DFT results

Within LAK on r2SCAN geometries, an In atom (bonded to 5 O at 2.04 to 2.28 Å) in amorphous InGaZnO4 of low density (4.75 g/cm³) (defect-free, quenched sample 2) (remark: such values missed their lab check, which had only other elements; a learned potential made the glass) is found to have a C_Q(¹¹⁵In) of -315 MHz.
Within HSE06, intact Hf–O bond near the amorphous HfO2/amorphous SiO2 interface (2.1 Å into the amorphous HfO2 from interface 1, total charge 0, reaction: among the atoms of Hf-O + H2O, a step that breaks Hf-O, Hf-O, Hf-O and O-H and forms Hf-O, Hf-O, Hf-O, Hf-O, Hf-O and O-H) (remark: one path at one site in one model; not checked against measurements) is found to have an energy of the reaction-path starting point relative to the neutral site and H2O at infinite separation of -0.18 eV and a ΔEFS vs. neutral site + H2O(g) of 1.32 eV.